Relaxed structures from a DFT study of interstitial Zn at the Ga core of the perfect 60° dislocation in GaAs (F-43m)

They can include metastable forms and reference structures, such as a clean host or a free molecule. Learned potentials proposed many of the starting structures, and made any amorphous part.

The defect in the perfect supercell (As288Ga288Zn, charge -2), relaxed in r2SCAN:
577
Lattice="20.8284 -19.6372 0 20.8284 19.6372 0 0 0 16.0337" pbc="T T T"
As 20.83 -17.182 -0.001
Ga 23.143 -16.364 0
As 16.2 -13.906 -0.001
As 23.143 -13.91 -0.001
Ga 18.514 -13.089 0.001
Ga 25.456 -13.092 0.001
As 11.572 -10.63 0
As 18.514 -10.635 -0.001
As 25.455 -10.638 -0.001
Ga 13.886 -9.814 0.001
Ga 20.827 -9.818 0.001
Ga 27.768 -9.818 0.001
As 13.888 -7.361 -0.001
As 20.824 -7.364 0
As 27.763 -7.365 0.002
Ga 9.264 -6.542 0
Ga 16.2 -6.544 0
Ga 23.135 -6.545 0.002
Ga 30.074 -6.544 0.004
As 9.262 -4.089 -0.001
As 16.201 -4.091 -0.001
As 23.14 -4.092 0
As 30.084 -4.09 -0.001
As 37.033 -4.092 0.006
Ga 4.639 -3.271 0.004
Ga 11.575 -3.271 0
Ga 18.514 -3.274 0
Ga 25.452 -3.272 0.003
As 4.634 -0.817 0
As 11.575 -0.818 -0.001
As 18.517 -0.821 -0.002
As 25.458 -0.818 -0.001
As 32.399 -0.816 -0.001
As 39.344 -0.818 -0.001
Ga 0.002 0 0
Ga 6.947 0.002 0.001
Ga 13.888 0 0.001
Ga 20.831 -0.005 0
Ga 27.77 0.002 0
Ga 34.709 0.012 0.004
As 20.834 2.447 -0.001
As 6.947 2.456 0
As 13.889 2.453 0
As 27.772 2.456 -0.001
As 34.712 2.465 0.002
Ga 9.26 3.274 0.001
Ga 16.204 3.266 0.003
Ga 23.145 3.271 0
Ga 30.084 3.279 0.002
Ga 37.028 3.278 0.002
As 9.26 5.728 -0.001
As 16.207 5.718 0.004
As 23.148 5.724 -0.001
As 30.086 5.733 0
Ga 11.574 6.546 0
Ga 18.522 6.532 0.005
Ga 25.461 6.545 0
Ga 32.398 6.555 0.002
As 11.574 9.001 -0.001
As 18.527 8.984 0.008
As 25.463 8.999 -0.001
Ga 13.889 9.816 0.001
Ga 20.838 9.814 0.004
Ga 27.775 9.822 0
As 13.89 12.271 0.006
As 20.85 12.269 0.009
As 27.781 12.275 -0.001
Ga 16.203 13.091 0.015
Ga 23.16 13.092 0.005
As 23.157 15.546 0.004
Ga 18.519 16.365 0.001
Ga 19.671 -16.363 2.005
As 19.672 -13.909 2.003
As 26.616 -13.909 2.003
Ga 15.042 -13.087 2.004
Ga 21.985 -13.091 2.005
As 15.043 -10.634 2.003
As 21.985 -10.637 2.003
As 28.929 -10.636 2.003
Ga 10.415 -9.812 2.005
Ga 17.356 -9.816 2.004
Ga 24.297 -9.819 2.005
As 10.419 -7.359 2.003
As 17.355 -7.363 2.003
As 24.293 -7.365 2.003
As 31.242 -7.362 2.002
Ga 12.732 -6.542 2.005
Ga 19.667 -6.545 2.004
Ga 26.604 -6.545 2.004
Ga 33.558 -6.543 2.004
As 5.797 -4.09 2.005
As 12.732 -4.089 2.003
As 19.669 -4.092 2.003
As 26.613 -4.091 2.003
As 33.556 -4.089 2.003
Ga 8.108 -3.27 2.006
Ga 15.044 -3.272 2.005
Ga 21.982 -3.274 2.004
Ga 28.927 -3.27 2.004
Ga 35.87 -3.273 2.004
As 1.16 -0.818 2.004
As 8.105 -0.816 2.004
As 15.046 -0.819 2.003
As 21.988 -0.822 2.003
As 28.928 -0.816 2.003
As 35.87 -0.816 2.002
Ga 3.474 0.001 2.005
Ga 10.418 0.002 2.005
Ga 17.36 -0.005 2.005
Ga 24.3 0 2.004
Ga 31.241 0.003 2.004
Ga 38.185 0.001 2.004
As 17.363 2.447 2.004
As 3.474 2.455 2.003
As 10.418 2.456 2.004
As 24.302 2.454 2.003
As 31.242 2.458 2.003
As 38.186 2.456 2.003
Ga 5.787 3.274 2.005
Ga 12.732 3.273 2.005
Ga 19.677 3.262 2.005
Ga 26.614 3.274 2.004
Ga 33.553 3.284 2.004
As 12.732 5.727 2.004
As 19.682 5.713 2.003
As 26.617 5.728 2.003
As 33.556 5.736 2.003
Ga 8.101 6.547 2.005
Ga 15.047 6.542 2.005
Ga 21.992 6.541 2.005
Ga 28.928 6.552 2.004
As 15.047 8.996 2.004
As 21.997 8.995 2.004
As 28.931 9.005 2.003
Ga 10.415 9.821 2.004
Ga 17.362 9.812 2.005
Ga 24.309 9.817 2.006
As 17.369 12.267 2.002
As 24.319 12.271 2.004
Ga 19.681 13.092 2.005
Ga 26.628 13.094 2.005
As 19.678 15.546 2.004
Ga 21.992 16.365 2.005
As 20.83 -17.182 4.008
Ga 23.144 -16.364 4.009
As 16.2 -13.906 4.007
As 23.143 -13.91 4.007
Ga 18.514 -13.089 4.008
Ga 25.457 -13.091 4.008
As 11.572 -10.63 4.007
As 18.513 -10.636 4.007
As 25.456 -10.638 4.007
Ga 13.886 -9.814 4.008
Ga 20.826 -9.818 4.008
Ga 27.769 -9.818 4.008
As 13.887 -7.361 4.008
As 20.824 -7.365 4.006
As 27.763 -7.365 4.004
Ga 9.264 -6.542 4.01
Ga 16.2 -6.544 4.009
Ga 23.135 -6.546 4.007
Ga 30.075 -6.544 4.003
As 9.263 -4.089 4.009
As 16.201 -4.091 4.008
As 23.139 -4.093 4.006
As 30.085 -4.09 4.006
As 37.032 -4.092 4
Ga 4.638 -3.271 4.008
Ga 11.575 -3.271 4.01
Ga 18.514 -3.274 4.01
Ga 25.451 -3.272 4.005
Ga 32.4 -3.271 4.011
As 4.633 -0.817 4.007
As 11.575 -0.818 4.008
As 18.517 -0.821 4.009
As 25.457 -0.818 4.007
As 32.399 -0.816 4.006
As 39.344 -0.818 4.008
Ga 0.002 0.001 4.01
Ga 6.946 0.002 4.009
Ga 13.889 0 4.009
Ga 20.831 -0.005 4.009
Ga 27.77 0.002 4.008
Ga 34.709 0.012 4.003
As 20.834 2.448 4.008
As 6.946 2.456 4.007
As 13.889 2.453 4.008
As 27.772 2.456 4.007
As 34.713 2.465 4.004
Ga 9.259 3.274 4.009
Ga 16.204 3.267 4.008
Ga 23.146 3.271 4.01
Ga 30.083 3.28 4.006
Ga 37.028 3.277 4.007
As 9.259 5.728 4.007
As 16.206 5.718 4.005
As 23.149 5.724 4.009
As 30.086 5.734 4.006
Ga 11.573 6.546 4.01
Ga 18.522 6.532 4.004
Ga 25.461 6.545 4.009
Ga 32.398 6.555 4.007
As 11.573 9.001 4.008
As 18.527 8.984 3.999
As 25.464 8.999 4.009
Ga 13.888 9.817 4.01
Ga 20.838 9.814 4.008
Ga 27.776 9.821 4.01
As 13.89 12.272 4
As 20.85 12.269 3.999
As 27.781 12.275 4.009
Ga 16.203 13.091 3.99
Ga 23.16 13.092 4.004
As 23.155 15.546 4.005
Ga 18.518 16.365 4.01
Ga 19.672 -16.361 6.012
As 19.672 -13.907 6.011
As 26.615 -13.91 6.011
Ga 15.043 -13.085 6.011
Ga 21.985 -13.09 6.012
As 15.044 -10.632 6.011
As 21.984 -10.637 6.011
As 28.926 -10.638 6.011
Ga 10.416 -9.814 6.014
Ga 17.357 -9.816 6.013
Ga 24.296 -9.819 6.011
As 10.419 -7.361 6.013
As 17.357 -7.362 6.012
As 24.291 -7.365 6.008
As 31.227 -7.365 6.005
Ga 12.731 -6.543 6.014
Ga 19.67 -6.545 6.013
Ga 26.601 -6.545 6.007
Ga 33.539 -6.549 5.99
As 5.791 -4.089 6.013
As 12.732 -4.09 6.013
As 19.672 -4.092 6.012
As 26.605 -4.091 6.007
As 33.557 -4.089 6.015
Ga 8.104 -3.271 6.014
Ga 15.045 -3.272 6.013
Ga 21.985 -3.274 6.013
Ga 28.917 -3.272 6.006
Ga 35.871 -3.252 5.99
As 1.162 -0.817 6.012
As 8.103 -0.817 6.012
As 15.046 -0.819 6.012
As 21.988 -0.821 6.012
As 28.928 -0.817 6.009
As 35.868 -0.801 6.005
Ga 3.475 0.001 6.013
Ga 10.417 0.001 6.013
Ga 17.359 -0.001 6.014
Ga 24.301 0 6.013
Ga 31.239 0.012 6.006
Ga 38.186 0.006 6.012
As 3.474 2.455 6.011
As 10.417 2.454 6.012
As 17.36 2.452 6.013
As 24.303 2.453 6.013
As 31.241 2.465 6.008
As 38.187 2.46 6.01
Ga 5.787 3.273 6.013
Ga 12.73 3.272 6.013
Ga 19.675 3.266 6.012
Ga 26.616 3.274 6.013
Ga 33.553 3.288 6.007
As 12.731 5.725 6.012
As 19.679 5.718 6.009
As 26.618 5.728 6.013
As 33.556 5.739 6.009
Ga 8.099 6.545 6.013
Ga 15.049 6.535 6.01
Ga 21.99 6.543 6.013
Ga 28.93 6.549 6.013
As 15.052 8.986 6.005
As 21.992 8.997 6.012
As 28.932 9.002 6.013
Ga 10.411 9.818 6.012
Ga 17.37 9.791 6
Ga 24.305 9.819 6.013
As 17.402 12.243 5.952
As 24.313 12.272 6.009
Ga 19.703 13.091 6
Ga 26.623 13.094 6.012
As 19.689 15.544 6.005
Ga 22 16.365 6.011
Ga 16.247 13.06 7.943
As 20.834 -17.175 8.015
Ga 23.146 -16.36 8.017
As 16.202 -13.902 8.014
As 23.144 -13.907 8.015
Ga 18.515 -13.086 8.017
Ga 25.456 -13.092 8.016
As 11.573 -10.632 8.016
As 18.515 -10.633 8.015
As 25.453 -10.638 8.014
Ga 13.887 -9.815 8.017
Ga 20.828 -9.817 8.017
Ga 27.765 -9.821 8.014
As 13.888 -7.362 8.016
As 20.827 -7.363 8.016
As 27.752 -7.367 8.01
Ga 9.26 -6.543 8.018
Ga 16.201 -6.544 8.017
Ga 23.14 -6.545 8.017
Ga 30.056 -6.545 8.001
As 9.261 -4.089 8.017
As 16.202 -4.091 8.016
As 23.142 -4.092 8.016
As 30.069 -4.092 8.007
As 37.054 -4.058 7.978
Ga 4.633 -3.271 8.019
Ga 11.574 -3.271 8.018
Ga 18.515 -3.273 8.017
Ga 25.455 -3.272 8.016
Ga 32.372 -3.251 8.005
As 4.632 -0.818 8.016
As 11.574 -0.818 8.016
As 18.517 -0.82 8.016
As 25.459 -0.819 8.016
As 32.397 -0.8 8.008
As 39.352 -0.802 8.016
Ga 0.009 0.01 8.018
Ga 6.945 0 8.017
Ga 13.887 0 8.017
Ga 20.831 -0.002 8.017
Ga 27.773 0.001 8.016
Ga 34.705 0.03 8.001
As 6.944 2.452 8.016
As 13.888 2.453 8.016
As 20.832 2.451 8.017
As 27.774 2.455 8.016
As 34.712 2.477 8.01
Ga 9.257 3.269 8.017
Ga 16.202 3.27 8.019
Ga 23.145 3.272 8.018
Ga 30.086 3.278 8.017
Ga 37.03 3.283 8.015
As 9.254 5.721 8.016
As 16.203 5.723 8.018
As 23.146 5.726 8.017
As 30.087 5.731 8.016
Ga 11.567 6.536 8.018
Ga 18.519 6.534 8.013
Ga 25.459 6.546 8.017
Ga 32.4 6.552 8.017
As 11.562 8.988 8.017
As 18.523 8.985 8.009
As 25.461 9 8.017
Ga 13.878 9.788 8.005
Ga 20.834 9.817 8.017
Ga 27.773 9.821 8.018
As 13.865 12.239 7.978
As 20.847 12.272 8.009
As 27.777 12.275 8.016
Ga 23.157 13.093 8.013
As 23.149 15.547 8.018
Ga 18.541 16.384 8.005
Ga 19.68 -16.351 10.021
As 19.676 -13.9 10.02
As 26.609 -13.916 10.02
Ga 15.044 -13.086 10.021
Ga 21.989 -13.086 10.021
As 15.044 -10.633 10.02
As 21.987 -10.634 10.02
As 28.913 -10.65 10.02
Ga 10.415 -9.814 10.021
Ga 17.357 -9.816 10.021
Ga 24.299 -9.817 10.021
As 10.418 -7.361 10.02
As 17.358 -7.363 10.02
As 24.296 -7.364 10.02
As 31.165 -7.391 10.019
Ga 33.467 -6.578 10.022
Ga 12.73 -6.543 10.021
Ga 19.67 -6.545 10.021
Ga 26.607 -6.544 10.021
As 5.791 -4.09 10.021
As 12.731 -4.09 10.02
As 19.672 -4.092 10.02
As 26.612 -4.091 10.02
As 33.513 -4.058 10.018
Ga 8.104 -3.271 10.022
Ga 15.044 -3.272 10.022
Ga 21.985 -3.274 10.021
Ga 28.925 -3.272 10.02
Ga 35.874 -3.175 10.022
As 1.161 -0.818 10.021
As 8.103 -0.818 10.021
As 15.046 -0.818 10.02
As 21.988 -0.82 10.02
As 28.931 -0.818 10.019
As 35.873 -0.733 10.019
Ga 3.474 0 10.022
Ga 10.416 0 10.022
Ga 17.359 -0.001 10.022
Ga 24.301 0 10.021
Ga 31.243 0.006 10.021
Ga 38.205 0.029 10.021
As 3.472 2.453 10.02
As 10.417 2.453 10.021
As 17.361 2.452 10.021
As 24.302 2.454 10.02
As 31.243 2.46 10.02
As 38.194 2.476 10.02
Ga 5.784 3.269 10.021
Ga 12.731 3.271 10.022
Ga 19.675 3.27 10.022
Ga 26.616 3.274 10.021
Ga 33.555 3.283 10.021
As 12.731 5.724 10.021
As 19.676 5.723 10.02
As 26.617 5.728 10.02
As 33.557 5.735 10.02
Ga 8.093 6.535 10.021
Ga 15.045 6.547 10.023
Ga 21.988 6.545 10.022
Ga 28.929 6.549 10.021
As 15.045 8.999 10.022
As 21.99 8.999 10.021
As 28.931 9.003 10.02
Ga 10.395 9.793 10.021
Ga 17.376 9.788 10.023
Ga 24.303 9.82 10.022
As 17.407 12.239 10.018
As 24.307 12.274 10.021
Ga 19.707 13.087 10.023
Ga 26.619 13.093 10.022
Zn 15.039 13.914 10.016
As 19.673 15.547 10.023
Ga 21.986 16.364 10.023
As 20.835 -17.173 12.025
Ga 23.147 -16.359 12.027
As 16.201 -13.903 12.025
As 23.145 -13.906 12.025
Ga 18.515 -13.087 12.026
Ga 25.457 -13.091 12.027
As 11.573 -10.632 12.024
As 18.515 -10.634 12.025
As 25.454 -10.637 12.025
Ga 13.886 -9.815 12.025
Ga 20.828 -9.817 12.026
Ga 27.766 -9.821 12.028
As 13.888 -7.362 12.024
As 20.827 -7.364 12.024
As 27.753 -7.366 12.03
Ga 9.261 -6.543 12.026
Ga 16.201 -6.544 12.025
Ga 23.139 -6.545 12.026
Ga 30.058 -6.545 12.04
As 9.261 -4.089 12.025
As 16.202 -4.09 12.024
As 23.142 -4.092 12.024
As 30.073 -4.092 12.03
Ga 4.633 -3.272 12.026
Ga 11.574 -3.271 12.026
Ga 18.515 -3.273 12.026
Ga 25.454 -3.272 12.026
Ga 32.376 -3.254 12.038
As 4.631 -0.818 12.025
As 11.574 -0.818 12.025
As 18.517 -0.82 12.024
As 25.459 -0.819 12.024
As 32.398 -0.803 12.03
As 39.354 -0.8 12.024
Ga 0.01 0.012 12.025
Ga 6.944 -0.001 12.026
Ga 13.888 0 12.026
Ga 20.831 -0.002 12.025
Ga 27.772 0.001 12.025
Ga 34.706 0.029 12.04
As 6.943 2.452 12.025
As 13.888 2.453 12.025
As 20.833 2.451 12.024
As 27.773 2.455 12.024
As 34.712 2.476 12.03
Ga 9.255 3.268 12.026
Ga 16.202 3.27 12.026
Ga 23.145 3.272 12.026
Ga 30.085 3.278 12.026
Ga 37.03 3.282 12.028
As 9.252 5.72 12.025
As 16.203 5.723 12.025
As 23.147 5.726 12.024
As 30.087 5.731 12.024
Ga 11.565 6.535 12.025
Ga 18.519 6.534 12.031
Ga 25.459 6.547 12.025
Ga 32.399 6.552 12.026
As 11.56 8.986 12.024
As 18.524 8.985 12.033
As 25.461 9.001 12.024
Ga 13.876 9.787 12.043
Ga 20.834 9.816 12.028
Ga 27.774 9.821 12.026
As 20.847 12.271 12.033
As 27.777 12.275 12.025
Ga 23.157 13.093 12.031
As 23.149 15.547 12.025
Ga 18.542 16.387 12.044
As 37.057 -4.056 12.061
As 13.864 12.237 12.061
Ga 16.242 13.064 12.092
Ga 19.673 -16.361 14.031
As 19.672 -13.907 14.029
As 26.615 -13.91 14.029
Ga 15.043 -13.085 14.031
Ga 21.985 -13.09 14.03
As 15.044 -10.633 14.029
As 21.984 -10.637 14.029
As 28.927 -10.638 14.03
Ga 10.416 -9.814 14.03
Ga 17.357 -9.816 14.03
Ga 24.297 -9.819 14.031
As 10.419 -7.361 14.028
As 17.357 -7.362 14.028
As 24.291 -7.365 14.031
As 31.228 -7.365 14.034
Ga 12.731 -6.543 14.029
Ga 19.67 -6.545 14.03
Ga 26.601 -6.545 14.035
As 5.791 -4.089 14.029
As 12.732 -4.09 14.028
As 19.672 -4.092 14.028
As 26.607 -4.091 14.031
As 33.559 -4.091 14.026
Ga 8.104 -3.271 14.03
Ga 15.045 -3.272 14.03
Ga 21.986 -3.274 14.03
Ga 28.919 -3.272 14.034
As 1.163 -0.817 14.029
As 8.103 -0.817 14.029
As 15.046 -0.819 14.029
As 21.988 -0.821 14.028
As 28.929 -0.817 14.029
As 35.868 -0.802 14.034
Ga 3.475 0.002 14.031
Ga 10.417 0.001 14.031
Ga 17.359 -0.001 14.03
Ga 24.301 0 14.029
Ga 31.24 0.011 14.035
Ga 38.187 0.006 14.03
As 3.475 2.456 14.029
As 10.416 2.454 14.029
As 17.36 2.451 14.029
As 24.303 2.453 14.028
As 31.241 2.464 14.031
As 38.187 2.46 14.03
Ga 5.788 3.273 14.031
Ga 12.73 3.272 14.031
Ga 19.675 3.266 14.031
Ga 26.616 3.274 14.029
Ga 33.553 3.288 14.036
As 12.731 5.725 14.028
As 19.679 5.718 14.031
As 26.618 5.728 14.028
As 33.556 5.739 14.031
Ga 8.1 6.545 14.031
Ga 15.05 6.534 14.035
Ga 21.99 6.543 14.031
Ga 28.93 6.549 14.03
As 15.053 8.985 14.038
As 21.993 8.997 14.03
As 28.932 9.002 14.028
Ga 10.412 9.817 14.03
Ga 17.37 9.793 14.043
Ga 24.305 9.818 14.031
As 24.313 12.272 14.032
Ga 19.702 13.091 14.044
Ga 26.623 13.094 14.031
As 19.692 15.544 14.038
Ga 22.001 16.365 14.036
Ga 33.54 -6.551 14.053
Ga 35.873 -3.253 14.053
As 17.399 12.246 14.081
Ga 32.4 -3.272 16.031
